formula & space group & case & theory & remark & result \\
\hline
MoPd9Ag2 & P4/mmm & neutral V_{Pd} defect (site 1 of 4), supercell of 24 atoms & PBEsol & - & density of states within about 0.4 eV of the Fermi level 0.993 states/eV per atom \\
InAlSe2 & C2/c & - & r2SCAN & - & mean electron effective mass 0.26 m_e \\
antiperovskite tetramanganese nitride & - & - & BEEF-vdW & - & theoretical band gap 0.00 eV \\
SnPb3O8 & Pm & - & PBEsol & - & volume 13.0 Å³/atom \\
La2SnI2 & P-3m1 & neutral Sn vacancy, 35-atom cell & SCAN & - & theoretical widest gap near the Fermi level 0.262 eV; theoretical gap between filled and empty levels 0.000 eV \\
Sr2OTe & P4/nmm & P_{Te} defect, sublattice concentration 1/8 & r²SCAN+rVV10 & - & theoretical widest gap near the Fermi level 1.440 eV; theoretical gap between filled and empty levels 0.563 eV \\
Sc3HfC2Sb2 & P3m1 & - & PET-OMat-S (machine-learned potential) & - & lowest optical phonon at the zone centre (negative if imaginary) 60.24 cm⁻¹ \\
Ga8Te3Se5 & Cm & neutral Cu_{i} defect, supercell of 32 atoms & HSE06+D3(BJ) & - & theoretical widest gap near the Fermi level 1.099 eV; theoretical gap between filled and empty levels 0.000 eV \\
lutetium orthovanadate (LuVO4) & - & (001) film, ~8 Å thick, indexed on the ordered crystal's axes & HLE16 & - & electron affinity 6.76 eV \\
CrCo2Zn2 & I4/mmm & neutral Co_{Cr} defect, relative to the pure elements, supercell of 25 atoms & r2SCAN & - & formation energy 0.09 eV \\
CaO4Cl2 & Ccce & sheet, 2 monolayers & HISS & doubtful & hole mass (harmonic mean over directions) 6.428 m_e \\
Sr2AuIn3 & Cm & (010) surface, 9.7 Å film & r2SCAN & - & surface energy 0.76 J/m2 \\
Ba3Sr3TiO8 & C2/m & - & OFR2 & doubtful: it includes the strain energy of another functional's geometry & energy of mixing from Sr6TiO8 and Ba6TiO8 in the Fm-3m structure 25.19 meV/atom \\
LaZnSi & I4_1md & - & HSE06 & - & density of states within about 0.4 eV of the Fermi level 0.501 states/eV per atom \\
Ti4VGe3 & I4/mcm & - & PET-OMAD-S (machine-learned potential) & - & elastic constant C44 43.13 GPa; Poisson's ratio (Hill average) 0.289; longitudinal speed of sound in a polycrystal 6.035 km/s; transverse speed of sound in a polycrystal 3.287 km/s; elastic Debye temperature 443.0 K \\
Zr4RuN2 & Cmcm & - & BEEF-vdW & - & density of states within about 0.4 eV of the Fermi level 0.514 states/eV per atom \\
ZrHgS2(100) slab & C2/c & t_film = 12.4 Å & r2SCAN & doubtful & ionization energy 5.24 eV \\
Bi5Se8(001) slab & F-43m & t_film = 6.0 Å & HISS & doubtful: it includes the strain energy of another functional's geometry & surface energy 0.13 J/m2 \\
ScNbRuRh & F-43m & neutral Nb-on-Rh antisite, 32-atom cell, from the pure elements & LDA & doubtful: it includes the strain energy of another functional's geometry & formation energy 0.54 eV \\
SrLaPt2P2(11-20) slab & P-3m1 & t_film = 6.2 Å & r²SCAN+SOC & - & work function 3.64 eV \\
Ni6CuAl5 & Immm & Fe_{Ni} defect (next to 6 Al, 2 Cu and 6 Ni), 16.7% Fe substitution & vdW-DF-cx & - & density of states within about 0.4 eV of the Fermi level 0.547 states/eV per atom \\
AgCuHgSiS4 & I-4 & - & r2SCAN & - & mean electron effective mass 0.17 m_e \\
CoPt2Ni2 & R3m & neutral V_{Pt} defect (next to 3 Ni and 9 Pt), relative to the pure elements, supercell of 35 atoms & SOGGA & doubtful: it includes the strain energy of another functional's geometry & formation energy 1.73 eV \\
HgGa2S2Se2 & C2 & neutral Ga vacancy (site 2 of 2), 35-atom cell & r2SCAN & - & mean outward shift of the defect site's first shell of neighbours -0.461 Å; largest shift of a host atom 0.928 Å \\